Simulation summary

crystal; functional; remark; harmonic Allen-Feldman heat conductivity at 300 K [W/m·K]; thermal diffusivity κ/(ρc) at 300 K [mm²/s]
Si0.261C0.739:H glass (31 at.% H, density 1.798 g/cm³); r²SCAN+rVV10; "a learned potential made the glass; this method failed its lab check; its conductivities tend to be low"; 0.667; 0.413